DFT results

| formula | system | method | remark | result |
|---|---|---|---|---|
| Al on Si's site near the interface of SiO2 on the polar faces of 4H-SiC | 1.4 Å into the 4H-SiC from interface 2, the C face, (000-1), of 4H-SiC against SiO2, at a site bonded to 4 C, Fermi level at the VBM of 4H-SiC, against fcc Al and Si | DFT (r2SCAN) | one site in one model; includes a wider rearrangement of the stack; not checked against measurements | defect formation energy in charge state +1 2.87 eV |
| N on O's site near the interface of amorphous HfO2 on amorphous InGaZn4O7 | 2.8 Å into the amorphous HfO2 from interface 2, at a site bonded to 3 Hf + 1 Zn, Fermi level at the VBM of amorphous InGaZn4O7, against N2 molecules and O2 molecules | hybrid DFT (HSE06) | one site in one model; includes a wider rearrangement of the stack; not checked against measurements | defect formation energy in charge state +3 -0.84 eV; defect formation energy in charge state +2 0.69 eV |
| SiH3SiH2SiH2 adsorbed on Si-terminated tetragonal WSi2(112) precovered with 14.5 F per nm² | 1.24 nm² cell | r2SCAN+rVV10//rev-vdW-DF2 | the same calculation in rev-vdW-DF2 missed its lab check on clean surfaces; the surface itself rearranges; the layer rearranges into a higher form than its reference, and a lower one may exist; the layer has a lower arrangement that the search missed; may include a further rebuilding of the surface | formation energy relative to SiH4(g) and H2(g) -0.34 eV; ΔE_ads relative to the clean surface (positive = weaker adsorption) 0.77 eV |
| O interstitial in amorphous InGaZnO4 (cooling rate 270 K/ps) | at a site where it rests at charge 0 as a peroxide ion, with O bonded to In at 2.15 Å, In at 2.21 Å, Zn at 2.36 Å, and O bonded to Zn at 1.99 Å, Zn at 2.12 Å, Fermi level at the conduction band minimum, against ½O2 | DD-PBE0 | a learned potential made the glass; not checked against measurements, and a related check on crystals missed; one site in one model | formation energy in charge state 0 0.72 eV; formation energy in charge state -2 -1.90 eV |
| CHCHCCCHCHC adsorbed on Ir(100) | - | rev-vdW-DF2 | this method missed its lab check | formation energy relative to CH4(g) and H2(g) 5.76 eV |
| interstitial O near the interface of amorphous Al2O3 on amorphous In3GaZn2O8 | 2.5 Å into the amorphous In3GaZn2O8 from interface 2, bonded to 1 Ga + 2 In + 1 Zn at charge +1, bonded to 3 In + 1 Zn at charge -2, Fermi level at the VBM of amorphous In3GaZn2O8, against O2 molecules | DFT (r2SCAN) | one site in one model; not converged with the cell's size; not checked against measurements | defect formation energy in charge state -1 2.43 eV |
| TaBr adsorbed on Cl-precovered (3.9 nm⁻²) Si-terminated TaSi2(10-12) | 1.53 nm² cell | r2SCAN+rVV10//rev-vdW-DF2 | the same calculation in rev-vdW-DF2 missed its lab check on clean surfaces; the layer rearranges into a higher form than its reference, and a lower one may exist | formation energy w.r.t. Ta(s) + HBr(g) + H2(g) -1.78 eV; ΔE_ads relative to the clean surface (positive = weaker adsorption) 0.19 eV |
| near-interface hydrogen interstitial in a-Al2O3/ML-MoS2 | 0.4 Å into the amorphous Al2O3 from interface 1, bonded to 1 O at charge +1, bonded to 1 S at charge -1, Fermi level at the VBM of monolayer MoS2, against H2 molecules | HISS | one site in one model; not checked against measurements | defect formation energy in charge state +1 -2.33 eV; defect formation energy in charge state -1 3.32 eV |